Ba2Pt6GaGe (R-3m, No. 166), neutral interstitial Pt, 30-atom cell | DFT (r2SCAN) | density of states within about 0.4 eV of the Fermi level 0.377 states/eV per atom
Cu2HgSiS3Te (Cm, No. 8), Ga on the Si site, 1 in 4 | DFT (r2SCAN) | computed widest gap near the Fermi level 0.587 eV | computed gap between filled and empty levels 0.000 eV
ordered Ti0.25Hf0.75Se2 (P2/m, No. 10) | r2SCAN+D3(BJ) | volume 24.3 Å³ per atom
SrCaMg2Ag4 (Pmm2, No. 25) | MS1 | density of states within about 0.4 eV of the Fermi level 0.449 states/eV per atom
Ti3Ru4Al, (100)-oriented slab, about 9 Å thick ({110} on the underlying cubic axes) | hybrid DFT (HSE06) | computed band gap 0.00 eV
Ba2Mg4Sn3Sb (P-4m2), neutral Sb vacancy, 40-atom cell, from the pure elements | DFT (r2SCAN) | formation energy 1.54 eV
LiAuHg4In2S8 (Pm, No. 6) | DFT (PBEsol) | computed band gap 0.78 eV
TiRh4Al5 (P4/mmm, No. 123), neutral missing Ti atom, 40-atom cell, from the pure elements | DFT (r2SCAN) | formation energy 2.22 eV
BaCoSi2 (Pmmn, No. 59), Y on the Ba site, 1 in 8 | DFT (r2SCAN) | substitution energy -0.22 eV
Ti4W (P21/m), (010) surface, 6.9 Å film | DFT (r2SCAN) | surface energy 2.18 J/m²
TaCrAlC(10-10) (P6_3mc, No. 186), 12.9 Å film | mBEEF | work function 4.31 eV
TaSi2C3(110) (Cmc2_1, No. 36), 14.8 Å film | DFT (PBEsol) | work function 3.45 eV
TaSn3S7Se (P3m1, No. 156), neutral Se-on-Sn antisite defect (site 3 of 3), 36-atom cell | rVV10 | density of states within about 0.4 eV of the Fermi level 0.246 states/eV per atom
vanadium(IV) oxide (VO2) (Cmcm, No. 63), (110) surface, 14.0 Å film | DFT (r2SCAN) | ionization energy 4.41 eV
TaVW4(110) (P4/mmm, No. 123), 8.9 Å film | DFT (PBEsol) | surface energy 3.34 J/m²
TiCoCu (P4/nmm, No. 129), Pt on the Cu site, 1 in 8 | DFT (PBEsol) | substitution energy -1.32 eV